DFT results

Compound, System, Method, Remark, Result
bare TiN(100) surface, "reaction [C4H9O3P]H* + MoOCl4 → [C4H9O3P]MoOCl3* + HCl at a full inhibitor layer of butylphosphonic acid (bound by BuPO3H2 → PC4H10O3* + ½ H2; 5.6 per nm²), less one molecule per cell,, 1.78 nm² supercell, gas pressure 10 Pa", transition-state theory on rev-vdW-DF2//r2SCAN+rVV10, not checked against measurements; each molecule is taken to wait as the bound ion; with estimated vibrations, log10 of the reverse rate constant in s⁻¹ (400 °C) 3.5; log10 of the reaction probability per collision (400 °C) -9.1
"disordered RuO2 layer on Ru(0001), with 3.8 OH per nm² (a model of ruthenium's native oxide)", "reaction O-H* + HfCl4 → O-HfCl3* + HCl, 1.57 nm² cell, gas at 10 Pa", transition-state theory on optB88-vdW//r2SCAN+rVV10, r2SCAN+rVV10 missed its lab check on sticking probabilities; a structure isn't fully relaxed; its electronic state is in doubt; one patch of a glass that a learned potential made; with estimated vibrations, log10 of the reverse rate constant in s⁻¹ (250 °C) 12.5; log10 of the reaction probability per collision (250 °C) 0.0
clean Mo(110), "reaction MoCl5 → MoCl4* + Cl* at a full inhibitor layer of 3-hexyne (bound by hexyne → C6H9* + ½ H2; 3.3 per nm²), 1.54 nm² supercell, gas pressure 10 Pa", transition-state theory on rev-vdW-DF2//r2SCAN+rVV10, "not checked against measurements; a product has no bond to the surface, and might desorb; each molecule is taken to wait as the bound ion; from a constrained structure, not a true saddle; the top may be a constrained point on the way into the layer; with estimated vibrations", log10 of the reverse rate constant in s⁻¹ (400 °C) 5.6
bare Ru(0001), "reaction Hf(NMe2)4 → C8H23HfN4* + H* (by C-H scission; Hf(NMe2)4 = tetrakis(dimethylamido)hafnium) at a full inhibitor layer of methanesulfonic acid (bound by MeSO3H → CH3SO3* + ½ H2; 5.7 per nm²), 1.57 nm² cell, gas at 10 Pa", transition-state theory on r2SCAN+rVV10, "not checked against measurements; a product has no bond to the surface, and might desorb; an inhibitor lifts off the surface, over an unknown barrier; includes a rearrangement of the surface; the inhibitors move aside, over an unknown barrier; with estimated vibrations", log10 of the reverse rate constant in s⁻¹ (250 °C) -1.5
amorphous Si3N4 with 4.3 NH2 and 4.3 NH per nm², "reaction N-H* + SiHCl3 → N-SiHCl2* + HCl, 1.16 nm² cell, gas at 10 Pa", transition-state theory on ωB97M-V//r2SCAN+rVV10, r2SCAN+rVV10 missed its lab check on sticking probabilities; its edge-sharing tetrahedra may be unusually reactive; one patch of a glass that a learned potential made; the adsorbed by-product has given its proton to another atom; the slab has a lower form, log10 of the reverse rate constant in s⁻¹ (250 °C) 6.8
clean W(110), "reaction Hf(NEtMe)4 → C12H31HfN4* + H* (by C-H scission; Hf(NEtMe)4 = tetrakis(ethylmethylamido)hafnium) at a full inhibitor layer of acetylacetone (enol) (bound by Hacac → C5H7O2* + ½ H2; 2.7 per nm²), 1.48 nm² supercell, gas pressure 10 Pa", transition-state theory on r2SCAN+rVV10, "not checked against measurements; a product has no bond to the surface, and might desorb; with estimated vibrations", log10 of the reverse rate constant in s⁻¹ (250 °C) 0.2
a-HfO₂ with a surface OH coverage of 6.7 per nm², "reaction [C5H9O2]* + Hf(NMe2)4 → NMe2* + [C5H9O2]Hf(NMe2)3* (Hf(NMe2)4 = tetrakis(dimethylamido)hafnium) at a full inhibitor layer of pivalic acid (bound by tBuCOOH + OH* → C5H9O2* + H2O; 3.3 per nm²), 1.19 nm² supercell, gas pressure 10 Pa", transition-state theory on rev-vdW-DF2//r2SCAN+rVV10, "not checked against measurements; a chelated product may be lower; a higher saddle may lie on the way; a product has no bond to the surface, and might desorb; an unconfirmed saddle; one patch of a glass that a learned potential made; with estimated vibrations", log10 of the reverse rate constant in s⁻¹ (250 °C) 1.2
clean Cu(111), "reaction HfCp(NMe2)3 → C11H22HfN3* + H* (by C-H scission; HfCp(NMe2)3 = (cyclopentadienyl)tris(dimethylamido)hafnium) at a full inhibitor layer of benzotriazole (bound by benzotriazole → C6H4N3* + ½ H2; 4.7 per nm²), less one molecule per cell,, 1.48 nm² supercell, gas pressure 10 Pa", transition-state theory on r2SCAN+rVV10, "not checked against measurements; a product has no bond to the surface, and might desorb; the inhibitors move aside, over an unknown barrier; with estimated vibrations", log10 of the reverse rate constant in s⁻¹ (250 °C) -3.1